Q: What does evGW0@PBEsol give for Ge1 O4 Ti1 [Cc] ((100) biaxial strain, ε = +1%) (remark: doubtful: the step to a band edge, which was taken from another method's bands, may not hold here)?
A: The theoretical minimum direct band gap is 7.246 eV.

Task: estimate the hybrid DFT (HSE06) result for Pb3MgS4 [Amm2].
Answer: theoretical minimum direct band gap 1.522 eV